Calculated properties

## COOH coadsorbed with acac on Ru(10-15) (acac preadsorbed at 1.8 nm⁻²), 1.69 nm² cell, acac: acetylacetonate
RPBE//rev-vdW-DF2 results
remark: the same calculation in rev-vdW-DF2 missed its lab check on clean surfaces; the clean surface's cell may differ in width
change in adsorption energy from the clean surface (positive if weaker): -0.02 eV

## MoCp(CO)2(NO) adsorbed on Mo(321) precovered with 10.8 O per nm², 1.67 nm² cell
RPBE//rev-vdW-DF2 results
remark: the same calculation in rev-vdW-DF2 missed its lab check on clean surfaces; it may split as it lands
change in adsorption energy from the clean surface (positive if weaker): 3.28 eV

## adsorbed Rh(CH2CHCH2)(CO)2 on Rh(211) with preadsorbed CO at 7.5 per nm², surface cell area 1.07 nm²
optB88-vdW//rev-vdW-DF2 results
remark: the same calculation in rev-vdW-DF2 missed its lab check on clean surfaces; the layer rearranges into a higher form than its reference, and a lower one may exist; it binds differently on the clean surface
change in adsorption energy from the clean surface (positive if weaker): 1.77 eV